At the GGA-PBEsol level, the (11-20) surface of Ba2RhNi2 in R-3m (6.3 Å film) shows a DOS within ~0.2 eV of EF of 1.238 states/eV per atom.
According to HSE, a (100)-oriented NNb2Zr surface in P4/nmm (8.2-Å-thick slab) has a DOS within ~0.2 eV of EF of 0.515 states/eV per atom.
At the r²SCAN level, the (110) surface of ZrVAg in P4/nmm (8.6 Å film) shows a DOS within ~0.2 eV of EF of 1.083 states/eV per atom.
At the GGA-PBEsol level, Ag4Se5Sn in I4/m shows a DOS within ~0.2 eV of EF of 0.462 states/eV per atom, a Voigt–Reuss–Hill shear modulus of 24.76 GPa, an E_Hill of 67.04 GPa, an elastic stiffness coefficient c11 of 118.1 GPa, an elastic stiffness coefficient c12 of 54.66 GPa and an elastic stiffness coefficient c13 of 49.03 GPa.
At the r²SCAN level, a (11-20)-oriented C2N2NbTa3 surface in P-6m2 (7.4-Å-thick slab) shows a DOS within ~0.2 eV of EF of 0.554 states/eV per atom.
At the rev-vdW-DF2 level, GeSe3Sn in P-31m shows a DOS within ~0.2 eV of EF of 0.445 states/eV per atom.
According to GGA-PBEsol, a (010)-oriented PtSn4-type IrSn4 surface (5.7-Å-thick slab) (remark: doubtful) has a DOS within ~0.2 eV of EF of 0.602 states/eV per atom.
At the r²SCAN level, the (010) surface of Sc2Mn2Ga2C in C2/m (4.9 Å film) shows a DOS within ~0.2 eV of EF of 0.559 states/eV per atom, a spin polarization ratio near the Fermi energy of 3.39 % and a largest atomic spin magnetic moment of 3.333 Bohr magnetons.
According to r²SCAN, a (100) film of BaAg2Ge2 (about 9 Å thick, with Cd for the outermost Ag) (remark: doubtful) has a DOS within ~0.2 eV of EF of 0.454 states/eV per atom.
At the r²SCAN level, a (10-11)-oriented Co6Nb4Ta3 surface in R-3m (12.6-Å-thick slab) shows a DOS within ~0.2 eV of EF of 1.158 states/eV per atom.
According to WC, Ba2GeNi in R3m has a DOS within ~0.2 eV of EF of 0.710 states/eV per atom and a Fermi velocity averaged over the Fermi surface of 2.837 10⁵ m/s.
At the GGA-PBEsol level, a (111)-oriented L12 Tl3Yb surface (8.2-Å-thick slab) shows a DOS within ~0.2 eV of EF of 0.700 states/eV per atom.
At the WC level, a (110)-oriented Ru2ScZr surface in Fm-3m (4.5-Å-thick slab) shows a DOS within ~0.2 eV of EF of 1.157 states/eV per atom.
At the HSE level, the (10-10) surface of YNi4GaAl2 in R-3m (4.6 Å film) shows a DOS within ~0.2 eV of EF of 0.412 states/eV per atom.
At the DFT-LDA level, the (110) surface of La5SiTe4 in I4/m (14.2 Å film) shows a DOS within ~0.2 eV of EF of 0.540 states/eV per atom.
According to GGA-PBEsol, a (110)-oriented AgCuSn surface in F-43m (8.6-Å-thick slab) (remark: doubtful) has a DOS within ~0.2 eV of EF of 0.323 states/eV per atom.
According to HSE, a (11-20)-oriented BaGaZn surface in P6_3/mmc (6.5-Å-thick slab) (remark: doubtful) has a DOS within ~0.2 eV of EF of 0.568 states/eV per atom.
At the HSE12s+SOC level, a (101)-oriented AsAuZr4 surface in P4/mcc (4.2-Å-thick slab) shows a DOS within ~0.2 eV of EF of 0.888 states/eV per atom.
According to GGA-PBEsol, the (101) surface of TiNb2Si2 in P4/mbm (9.2 Å film) has a DOS within ~0.2 eV of EF of 0.572 states/eV per atom.
At the HISS level, a (11-20)-oriented AgCo3Ni2 surface in P-6m2 (7.6-Å-thick slab) (remark: doubtful: the cells may be in different spin or electronic states, so their differences needn't come from the stated change) shows a DOS within ~0.2 eV of EF of 0.180 states/eV per atom, a spin polarization ratio near the Fermi energy of 38.19 % and a largest atomic spin magnetic moment of 2.144 Bohr magnetons.
At the r²SCAN level, Ca3Ga3Ge2Mn in P-62m shows a DOS within ~0.2 eV of EF of 0.307 states/eV per atom, a spin polarization ratio near the Fermi energy of -33.77 % and a largest atomic spin magnetic moment of 3.978 Bohr magnetons.
According to HISS, NPdTi2 in R-3m has a DOS within ~0.2 eV of EF of 0.384 states/eV per atom and a Fermi velocity averaged over the Fermi surface of 4.682 10⁵ m/s.
At the HISS level, a (100)-oriented ordered NiGe0.25Si0.75 surface in Pmn2_1 (8.3-Å-thick slab) shows a DOS within ~0.2 eV of EF of 0.277 states/eV per atom.
According to r2SCAN+rVV10, CrIr3 in Pm-3m has a DOS within ~0.2 eV of EF of 0.657 states/eV per atom, a Fermi velocity averaged over the Fermi surface of 5.992 10⁵ m/s, a spin polarization ratio near the Fermi energy of 41.72 % and a largest atomic spin magnetic moment of 2.410 Bohr magnetons.
According to HSE, a (001)-oriented Mn3P surface in Cmcm (6.9-Å-thick slab) (remark: not the ground state) has a DOS within ~0.2 eV of EF of 0.461 states/eV per atom, a spin polarization ratio near the Fermi energy of -16.59 % and a largest atomic spin magnetic moment of 4.201 Bohr magnetons.
At the GGA-PBEsol level, a (110)-oriented Ag8Y surface in I4/mmm (12.4-Å-thick slab) shows a DOS within ~0.2 eV of EF of 0.474 states/eV per atom.
At the r²SCAN level, a (100)-oriented Ni2PtW surface in I-4m2 (7.3-Å-thick slab) shows a DOS within ~0.2 eV of EF of 0.712 states/eV per atom.
At the GGA-PBEsol level, a (100)-oriented Au2GaSrZn surface in I-4m2 (10.7-Å-thick slab) shows a DOS within ~0.2 eV of EF of 0.545 states/eV per atom.
At the r²SCAN level, a (010)-oriented La3NiPt2Sn2Zn surface in Amm2 (6.5-Å-thick slab) shows a DOS within ~0.2 eV of EF of 0.624 states/eV per atom.
According to GGA-PBEsol, a (001)-oriented layered perovskite SRO214 surface in I4/mmm (19.0-Å-thick slab) has a DOS within ~0.2 eV of EF of 0.491 states/eV per atom.
At the HSEsol level, Fe2Hf3Si4 in C2/m shows a DOS within ~0.2 eV of EF of 0.250 states/eV per atom.
According to vdW-DF-C09, Fe2NiPt3 in P4/mmm has a DOS within ~0.2 eV of EF of 1.073 states/eV per atom, a spin polarization ratio near the Fermi energy of -39.66 % and a largest atomic spin magnetic moment of 2.946 Bohr magnetons.